First-principles data

DFT (PBEsol) predicts that tetragonal AlTlBeSe4 (I-4, tetragonal) has a softest optical mode frequency at q = 0 (negative if unstable) of 62.11 cm-1.

r2SCAN meta-GGA predicts that orthorhombic CuPSe (Pnma, orthorhombic) has a formation energy per atom of -0.19 eV per atom.

r2SCAN meta-GGA gives LiO8 (C2) a N(E) within ~0.2 eV of EF of 0.288 states/eV per atom.

DFT (PBEsol) predicts that orthorhombic MgBaS2 (Pmmn, orthorhombic) has a formation energy per atom of -1.81 eV per atom.